Within r2SCAN meta-GGA, BiGa₂Al(BO₃)₄ (C2, #5) (temperature: 600 K) is found to have a median heat-carrier MFP of 8.0 nm, a median speed of heat-carrying phonons of 2.6 km/s and a median lifetime of heat-carrying phonons of 3.5 ps.